Formula  Symmetry  System  Functional  Remark  Result
MnFe2Ni3(100)  P4/nmm, no. 129  7.0 Å thin film  DFT (r2SCAN)  -  density of states within about 0.2 eV of the Fermi level 0.739 states/eV per atom; spin polarisation near the Fermi level -54.53 %; largest spin moment on one atom 4.243 μB
L21 NbCo2Ga(110)  -  4.2 Å thin film  DFT (r2SCAN)  -  density of states within about 0.2 eV of the Fermi level 0.760 states/eV per atom; spin polarisation near the Fermi level -13.66 %; largest spin moment on one atom 1.048 μB
MnRh2Al(110)  Fm-3m, no. 225  8.4 Å thin film  r2SCAN+rVV10  -  density of states within about 0.2 eV of the Fermi level 0.591 states/eV per atom; spin polarisation near the Fermi level 27.61 %; largest spin moment on one atom 4.196 μB
Fe2Pt3(010)  Fdd2, no. 43  9.7 Å thin film  MS-PBEl  doubtful: the cells may differ in a second way, such as a distortion that only some of them made, so their differences needn't come from the stated change  density of states within about 0.2 eV of the Fermi level 0.837 states/eV per atom; spin polarisation near the Fermi level -45.74 %; largest spin moment on one atom 3.264 μB
Au3Ga2Al  -  film, in (001) orientation,, approximately 10 Å in thickness, {001}-oriented in the parent tetragonal frame, silver in place of the outermost gold  DFT (r2SCAN)  -  density of states within about 0.2 eV of the Fermi level 0.206 states/eV per atom
BaIrPdIn2(100)  P4/nmm, no. 129  7.0 Å thin film  hybrid DFT (HSE06)  -  density of states within about 0.2 eV of the Fermi level 0.543 states/eV per atom
Pt6Ni2Al  -  (001) film, about 8 Å thick (on the ordered crystal's own axes), with Pd for the outermost Pt  hybrid DFT (HSE06)  -  density of states within about 0.2 eV of the Fermi level 0.406 states/eV per atom; spin polarisation near the Fermi level -17.62 %; largest spin moment on one atom 1.424 μB
TiTaMo4(010)  Cmmm, no. 65  14.3 Å thin film  hybrid DFT (HSE06)  -  density of states within about 0.2 eV of the Fermi level 0.912 states/eV per atom
Fe5AlSi4  P4/mmm  (101) surface, 10.8 Å film  DFT (LDA)  -  density of states within about 0.2 eV of the Fermi level 0.544 states/eV per atom; spin polarisation near the Fermi level -11.75 %; largest spin moment on one atom 2.280 μB
europium dicarbide(100)  I4/mmm, no. 139  9.5 Å thin film  DFT-PBEsol  -  density of states within about 0.2 eV of the Fermi level 2.174 states/eV per atom; spin polarisation near the Fermi level 95.85 %; largest spin moment on one atom 6.627 μB
VNi2Ga  I4/mmm, no. 139  -  MGGAC  -  density of states within about 0.2 eV of the Fermi level 0.736 states/eV per atom; mean Fermi velocity 2.488 10⁵ m/s
Y2PdSe(11-20)  R-3m, no. 166  7.9 Å thin film  DFT-PBEsol  -  density of states within about 0.2 eV of the Fermi level 0.413 states/eV per atom